LiMnTiO4 in C2/c was studied in r2SCAN+U, where its bulk elastic modulus equals 123 GPa.

Zr4MoC4 in I4/m, No. 87 was studied in DFT-r2SCAN, where its bulk elastic modulus equals 204 GPa.

ScTi4N5 in Immm, No. 71 was studied in DFT-r2SCAN, where its bulk elastic modulus equals 277 GPa.

Bi2O2(C4O4) in C2/m, No. 12 was studied in DFT-r2SCAN, where its bulk elastic modulus equals 39 GPa.

Cr2F5 in C2/c, No. 15 was studied in r2SCAN+U+rVV10, where its bulk elastic modulus equals 54 GPa.

Within DFT-r2SCAN, Fe5Co6Ga in Immm, No. 71 is found to have a bulk elastic modulus of 203 GPa.

Within DFT-r2SCAN, Y6IrO12 in R-3 is found to have a bulk elastic modulus of 155 GPa.

Within DFT-r2SCAN, ScNi4P3 in P4/mmm, No. 123 is found to have a bulk elastic modulus of 180 GPa.

Ag2ZnSiO4 in Pc was studied in DFT-r2SCAN, where its bulk elastic modulus equals 113 GPa.

Within DFT-r2SCAN, CdGa5O8 in F-43m, No. 216 is found to have a bulk elastic modulus of 180 GPa.

Within DFT-r2SCAN, anti-ThCr2Si2-type La2BiO2 is found to have a bulk elastic modulus of 64 GPa.

PaSc2Fe in Pnma, No. 62 was studied in DFT-r2SCAN, where its bulk elastic modulus equals 72 GPa.

Bi2O2(TeO3) in Aem2, No. 39 was studied in DFT-r2SCAN, where its bulk elastic modulus equals 46 GPa.

Within DFT-r2SCAN, Ga3SiCN3 in Pmn21, No. 31 is found to have a bulk elastic modulus of 205 GPa.

Within DFT-r2SCAN, CdSc2O4 in Fd-3m, No. 227 is found to have a bulk elastic modulus of 156 GPa.

Within r2SCAN+rVV10, NaCdBi in Pnma, No. 62 is found to have a bulk elastic modulus of 32 GPa.

Nb5Si4 in P41212, No. 92 was studied in DFT-r2SCAN, where its bulk elastic modulus equals 195 GPa.

Ba4Sr8Ca in R-3m, No. 166 was studied in DFT (LDA), where its bulk elastic modulus equals 13 GPa.

La3Ag11 in Immm, No. 71 was studied in r2SCAN+rVV10, where its bulk elastic modulus equals 82 GPa.

monoclinic Cu2GeS3 was studied in DFT-r2SCAN, where its bulk elastic modulus equals 82 GPa.

MgSn2O5 in Cmcm, No. 63 was studied in r2SCAN+rVV10, where its bulk elastic modulus equals 156 GPa.

GaSiTe in R-3m, No. 166 was studied in DFT-r2SCAN, where its bulk elastic modulus equals 25 GPa.

Within r2SCAN+rVV10, Sc2GeTe4 in P2/m, No. 10 is found to have a bulk elastic modulus of 45 GPa.

Sn5Te6 in R-3m, No. 166 was studied in r2SCAN+rVV10, where its bulk elastic modulus equals 37 GPa.